First-principles data

- amorphous indium-gallium oxide (1:2 In:Ga), Ga atom (bonded to 4 O at 1.82 to 1.86 Å), quenched, defect-free, sample ID 6: r²SCAN with semicore states (remark: such values missed their lab check; a learned potential made the glass) ⁷¹Ga NMR quadrupolar coupling parameter C_Q -10.9 MHz
- amorphous gallium-zinc oxide (1:1 Ga:Zn), Ga atom (bonded to 5 O at 1.84 to 2.20 Å), quenched, defect-free, sample ID 6: r²SCAN with semicore states (remark: such values missed their lab check; a learned potential made the glass) ⁷¹Ga NMR quadrupolar coupling parameter C_Q 24.2 MHz
- amorphous Ga2O3, Ga atom (bonded to 4 O; 3.40 Å from the defect) at an O vacancy holding one H (charge +1; as H on metal; the missing O was bonded to 3 Ga; nearest metals Ga at 1.9 Å, Ga at 2.2 Å, Ga at 2.6 Å, Ga at 2.7 Å and Ga at 2.9 Å): HSE06 on r²SCAN geometries (remark: such values missed their lab check; a learned potential made the glass) ⁷¹Ga NMR quadrupolar coupling parameter C_Q 18.8 MHz
- amorphous indium-gallium oxide (1:5 In:Ga), Ga atom (bonded to 5 O at 1.86 to 2.06 Å), quenched, defect-free, sample ID 6: LAK on r²SCAN geometries (remark: such values missed their lab check; a learned potential made the glass) ⁷¹Ga NMR quadrupolar coupling parameter C_Q 10.7 MHz
- amorphous gallium-zinc oxide (2:1 Ga:Zn), Ga atom (bonded to 4 O; 3.75 Å from the defect) at an O vacancy (charge +2; the missing O was bonded to 2 Ga and 1 Zn; nearest metals Zn at 2.2 Å, Ga at 2.7 Å, Ga at 3.3 Å, Ga at 3.5 Å and Zn at 3.5 Å): HSE06 on r²SCAN geometries (remark: such values missed their lab check; a learned potential made the glass) ⁷¹Ga NMR quadrupolar coupling parameter C_Q -14.4 MHz
- amorphous gallium-zinc oxide (5:1 Ga:Zn), Ga atom (bonded to 5 O; 2.82 Å from the defect) at interstitial H (charge -1; as a hydroxyl; nearest metals Zn at 2.5 Å, Ga at 2.5 Å, Ga at 2.5 Å, Ga at 2.6 Å and Ga at 2.8 Å): HSE06 on r²SCAN geometries (remark: such values missed their lab check; a learned potential made the glass; metals trap two of the electrons; includes a lasting rearrangement of the glass) ⁷¹Ga NMR quadrupolar coupling parameter C_Q -16.8 MHz
- amorphous In-Ga-Zn-O (In:Ga:Zn = 1:3:6), Ga atom (bonded to 4 O at 1.83 to 1.93 Å), quenched, defect-free, sample ID 6: r²SCAN with semicore states (remark: such values missed their lab check; a learned potential made the glass) ⁷¹Ga NMR quadrupolar coupling parameter C_Q 15.2 MHz
- amorphous In-Ga-Zn oxide (In:Ga:Zn = 3:2:1), Ga atom (bonded to 5 O; 3.53 Å from the defect) at an O vacancy holding two H (charge 0; as two H on metals; the missing O was bonded to 2 In and 2 Ga; nearest metals Ga at 1.6 Å, Ga at 1.9 Å, In at 2.9 Å, In at 3.4 Å and In at 3.5 Å): r2SCAN (remark: such values missed their lab check; a learned potential made the glass; includes a lasting rearrangement of the glass) ⁷¹Ga NMR quadrupolar coupling parameter C_Q 9.1 MHz, EFG tensor asymmetry 0.47
- amorphous In-Ga-Zn-O (In:Ga:Zn = 1:4:1), Ga atom (bonded to 4 O; 3.77 Å from the defect) at an O vacancy holding one H (charge -1; as H on metal; the missing O was bonded to 2 Ga and 1 Zn; nearest metals Zn at 1.6 Å, Ga at 1.7 Å, Ga at 1.9 Å, Ga at 3.2 Å and Ga at 3.2 Å): r2SCAN (remark: such values missed their lab check; a learned potential made the glass; metals trap two of the electrons, and in HSE06 such forms are almost never as stable as charge +1) ⁷¹Ga NMR quadrupolar coupling parameter C_Q 19.1 MHz, EFG tensor asymmetry 0.41
- amorphous indium-gallium oxide (2:1 In:Ga), Ga atom (neighbours O at 1.88, 1.94, 1.98 and 2.04 Å; H at 1.67 Å; nearest metal In at 3.17 Å; 1.67 Å from the defect) at an O vacancy holding one H (charge -1; as H on metal; the missing O was bonded to 3 In and 1 Ga; nearest metals In at 1.9 Å, Ga at 2.1 Å, In at 2.1 Å, In at 2.6 Å and In at 3.3 Å): r2SCAN (remark: such values missed their lab check; a learned potential made the glass; the structure isn't a minimum in HSE06; it may ionize in a larger cell; metals trap two of the electrons, and in HSE06 such forms are almost never as stable as charge +1; the sign means little, as η is near 1) ⁷¹Ga NMR quadrupolar coupling parameter C_Q 22.2 MHz, EFG tensor asymmetry 0.89
- amorphous indium-gallium oxide (1:1 In:Ga), Ga atom (bonded to 4 O at 1.83 to 1.95 Å), quenched, defect-free, sample ID 5: LAK on r²SCAN geometries (remark: such values missed their lab check; a learned potential made the glass) ⁷¹Ga NMR quadrupolar coupling parameter C_Q -26.3 MHz
- amorphous gallium-zinc oxide (1:2 Ga:Zn), Ga atom (bonded to 4 O at 1.83 to 1.87 Å), quenched, defect-free, sample ID 7: LAK on r²SCAN geometries (remark: such values missed their lab check; a learned potential made the glass) ⁷¹Ga NMR quadrupolar coupling parameter C_Q -7.2 MHz